HSE06 hybrid DFT predicts that Ca$_{2}$AgCuF$_{8}$ (calcium silver copper fluoride) in P$\bar{1}$ has a computed minimum direct band gap of 3.46 eV.
HSE06 hybrid DFT gives Ti$_{4}$VSe$_{8}$ (titanium vanadium selenide) in C2/m a computed minimum direct band gap of 0.20 eV.
HSE06 hybrid DFT gives MnInAlF$_{6}$ (manganese indium aluminum fluoride) in P312 a computed minimum direct band gap of 5.08 eV.
HSE06 hybrid DFT gives V(SO$_{4}$)F in P$\bar{1}$ a computed minimum direct band gap of 3.06 eV.